DFT results

* ordered ScTa$_{0.5}$Nb$_{0.5}$O$_4$ (space group No. 3): r2SCAN mean distance between the scandium site and the 8 closest atoms 2.393 Å